First-principles data

At the GGA-PBEsol level, the band of the rock of CH3 bonded to Si (the highest in wavenumber of 3 such; 3 modes per cell) at the reacting site before the step O-SiMe3* + ZrCp(NMe2)3 → O-Zr(C5H5)(NMe2)2* + SiMe3(NMe2) (earlier: SiMe3(NMe2) binds at O-H and loses NMe2 as HNMe2) on low-cristobalite SiO₂(101) (single-silanol coverage: 4.9 nm⁻²) (1.6 nm² surface cell) (remark: not checked against measurements; rough, from few k-points) shows an IR intensity per cell summed over both in-plane directions of 380 km/mol.
According to GGA-PBEsol, the band of the bend of CH bonded to two C and Ru (the 5th highest in wavenumber of 5 such; one mode per cell) at the reacting site after the step Si-H* + Ru(EtCp)(dmpd) → Si-Ru(EtCp)* + Hdmpd (dmpd = 2,4-dimethylpentadienyl) on Si(100)-(2×1), with one H on each dimer atom (1.2 nm² cell) (remark: not checked against measurements; the product may have lower forms; rough, from few k-points) has an IR intensity per cell summed over both in-plane directions of 1.3 km/mol.
According to r2SCAN+rVV10, the band of the Si-N stretch of NH2 bonded to Si (the lower in wavenumber of 2 such; one mode per cell) at the reacting site after the step N-HfCl(NH2)2* + NH3 → N-Hf(NH2)3* + HCl (earlier: HfCl4 binds at N-H and loses Cl as HCl, then NH3 replaces the grafted group's Cl with NH2, releasing HCl (twice)) on β-Si₃N₄(0001) with surface densities of 6.0 nm⁻² for NH₂ and 6.0 nm⁻² for NH (1.5 nm² surface cell) (remark: not checked against measurements; the product may have lower forms; less sure, as it couples to atoms that were held) has an out-of-plane IR intensity per cell of 5.9 km/mol.